First-principles data

| Formula | Symmetry | System | Method | γ$_{surf}$ [J/m2] |
|---|---|---|---|---|
| Cu$_2$SnSSe$_2$(110) | #36 | 17.6 Å thick layer | r²SCAN+D3(BJ)-ATM | 0.5 |